At the PBE0@PBE level, a sheet of HfSSe in Cm (2 layers) shows an electron affinity of 4.4 eV.
At the LDA level, the (110) surface of chalcopyrite CuGaS2 in I-42d (7.6 Å film) shows an ionization potential of 5.4 eV.
According to PBE+D3, Al-site Sn in GaAlAs2 in P-4m2, tetragonal (under +2% of biaxial strain in the (001) plane, 1 in 8) (remark: doubtful: it includes the strain energy of another functional's geometry) has a substitution energy of 1.5 eV.
At the PW91 level, Ge3Si in P3m1, trigonal shows a computed gap between filled and empty levels of 0.000 eV.